Simulation summary

Compound	Space group	System	Method	Remark	Result
monoclinic HfO2	P21/c	Lu on Hf's site next to S on O's site, in its lowest form at each charge	DD-r2SCAN	not checked against measurements	relaxation volume for q = +3, E_F at the VBM 9.4 Å3; V_rel (q = +3, E_F = CBM) 13.1 Å3; strain derivative of the defect formation energy, dE_f/dε, for biaxial tension in the (001) plane, q = +3, E_F at the VBM -273 meV/%; formation energy strain slope, uniaxial tension ∥ [100], q = +3, E_F − E_VBM = 0 -26 meV/%
4H-SiC	-	Mg–Ga defect pair (Mg(Si)–Ga(Si)), most stable geometry for each charge state	DD-r2SCAN	not checked against measurements	V_rel (q = 0) 11.7 Å3; dE_f/dε for biaxial strain in the (001) plane, tension positive, q = 0 -354 meV/%; dE_f/dε for uniaxial stress ∥ [100] (ε > 0 in tension, q = 0, min. over orientations) -143 meV/%; highest slope of formation energy vs. tensile strain among defect orientations, uniaxial stress along [100], charge 0 -137 meV/%
wurtzite AlN	P63mc	Li on Al's site next to Zn on Al's site, in its lowest form at each charge	DD-r2SCAN	the spin is unsure; not checked against measurements	V_rel (q = 0) 8.3 Å3; dE_f/dε for biaxial strain in the (001) plane, tension positive, q = 0 -208 meV/%; dE_f/dε for uniaxial stress ∥ [100] (ε > 0 in tension, q = 0, min. over orientations) -74 meV/%; highest slope of formation energy vs. tensile strain among defect orientations, uniaxial stress along [100], charge 0 -73 meV/%
HfZrO4	Pc	La on Zr's site next to N on O's site, an ordered alloy, in its lowest form at each charge	HSE06	not checked against measurements	V_rel (q = 0) 12.8 Å3; dE_f/dε for biaxial strain in the (001) plane, tension positive, q = 0 -189 meV/%; ∂E_form/∂ε for [100] uniaxial loading with free lateral relaxation, tensile strain positive, charge 0 -86 meV/%
alpha-quartz GeO₂	-	vacancy–Al defect pair (v(O)–Al(Ge)), most stable geometry for each charge state	r²SCAN	not checked against measurements	relaxation volume for q = +1, E_F at the VBM -8.2 Å3; V_rel (q = +1, E_F = CBM) -1.6 Å3; strain derivative of the defect formation energy, dE_f/dε, for biaxial tension in the (001) plane, q = +1, E_F at the VBM 62 meV/%; strain sensitivity of the defect formation energy under [100] uniaxial tensile stress, signed minimum over orientations (q = +1, Fermi level at VBM) -64 meV/%; maximum strain derivative of the defect formation energy over orientations, uniaxial tension along [100], charge state +1, Fermi level at the VBM 83 meV/%
wurtzite BeO	-	Zn interstitial defect (Znᵢ), most stable configuration on the diffusion path	r²SCAN	a rival form or path lies close; not checked against measurements	V_rel (q = 0) 21.1 Å3
zincblende ZnSe	-	substitutional Al impurity at the Zn site (Al(Zn)), most stable geometry for each charge state	r²SCAN	not checked against measurements	relaxation volume for q = +1, E_F at the VBM 4.1 Å3; V_rel (q = +1, E_F = CBM) 14.6 Å3; strain derivative of the defect formation energy, dE_f/dε, for biaxial tension in the (001) plane, q = +1, E_F at the VBM -14 meV/%; formation energy strain slope, uniaxial tension ∥ [110], q = +1, E_F − E_VBM = 0 -7 meV/%
α-quartz SiO2	P3221	Sn on Si's site next to interstitial Li, in its lowest form at each charge	r²SCAN	not checked against measurements	V_rel (q = 0) 33.0 Å3